DFT-HSE06 gives a Si vacancy near the interface of SiO2 on Si0.75Ge0.25(001) strained to Si (3.3 Å into the Si0.75Ge0.25 from interface 2, at a site bonded to 1 Ge + 3 Si) (remark: one site in one model; one charge is only metastable; the defect moves or rebonds away from this site; a nearby site is lower; a lower state of another sort isn't counted; not converged with the cell's size; this method missed its lab check) a transition level above valence band of Si0.75Ge0.25 (+2/0) of -0.14 eV, a transition level below conduction band of Si0.75Ge0.25 (+2/0) of 1.05 eV, a transition level above valence band of amorphous SiO2 (+2/0) of 4.26 eV and a transition level below conduction band of amorphous SiO2 (+2/0) of 3.21 eV.
HISS gives N on Si's site near the interface of HfO2/SiO2 on Si0.75Ge0.25(001) strained to Si (2.7 Å into the Si0.75Ge0.25 from interface 1, the upper (001) face of Si0.75Ge0.25 against SiO2) (remark: one site in one model; the same calculation in HSE06 missed its lab check) a transition level above valence band of Si0.75Ge0.25 (0/-1) of 0.85 eV.
TASK gives interstitial H near the interface of pseudomorphic Si0.75Ge0.25 on Si(001) (Δz = 1.3 Å into Si from interface 1, 2 Si bonded in the +1 state, 1 Si in the -1 state) (remark: one site in one model; a metastable level in HSE06; the same calculation in HSE06 missed its lab check) a transition level above valence band of Si0.75Ge0.25 (+1/0) of 0.48 eV and a transition level above valence band of Si0.75Ge0.25 (0/-1) of 0.33 eV.